HfTiN₂ (space group P4/mmm, tetragonal) was studied in DFT-LDA, where its a-axis length equals 3.075 Å, its cell length c equals 4.334 Å, its mass density equals 10.30 g/cm³ and its ⟨d_NN⟩ equals 2.167 Å.